Calculated properties

CuAu-ordered Ga₀.₅Al₀.₅As (No. 115), point defect Ba_Ga, alloy with ordered site occupancies by HSE06 (remark: this charge state isn't settled) → d_min(Ba–As), q = +1 2.90 Å, off-center distance of the Ba dopant, charge state +1 1.04 Å